MnV2O5 [Cmcm]; r2SCAN+U; largest spin moment within a sphere 3.94 μB
ScTiSb [I4/mmm]; r²SCAN; largest spin moment within a sphere 1.08 μB; best other order less best altermagnet -72 meV per magnetic atom